At the a dielectric-dependent hybrid + SOC level, the interface of PbTiO3 with YGaO3, (001) orientation, at the in-plane lattice constant of LSAT (remark: this method failed a lab check: barrier for electrons) shows an electron barrier from the first layer into the second of 2.31 eV. At the HSE06 + SOC level, Hg0.4375Zn0.5625Te/Hg0.375Cd0.625S0.25Te0.75 on CdTe(110) shows an electron barrier from the first layer into the second of -0.255 eV, a hole barrier from the first layer into the second of 0.148 eV, a computed first layer's gap of 0.485 eV and a computed second layer's gap of 0.378 eV. At the HSE06 + SOC level, the interface of Ge with Si0.96875Sn0.03125, (110) orientation, at the in-plane lattice constant of Ge shows an electron barrier from the first layer into the second of -0.419 eV, a hole barrier from the first layer into the second of 0.503 eV, a computed first layer's gap of 0.716 eV and a computed second layer's gap of 0.800 eV. According to HSE06 + SOC, InAs0.875Sb0.125/AlSb on GaSb(110) has an electron barrier from the first layer into the second of 1.36 eV, a hole barrier from the first layer into the second of -0.0782 eV, a computed first layer's gap of 0.147 eV and a computed second layer's gap of 1.43 eV.